Computed values

Within GGA-PBEsol, Cd$_{6}$Hg$_{2}$Se$_{5}$Te$_{3}$ in P3m1 is found to have a calculated bandgap of 0.00 eV.